Calculated properties

* Ba2PCl in R-3m, +1.5% [1-100] uniaxial strain: LDA lowest optical phonon frequency at Γ (imaginary shown as negative) 76.65 cm^-1
* GaYN2 in Pmc2_1: PBE lowest optical phonon frequency at Γ (imaginary shown as negative) 87.07 cm^-1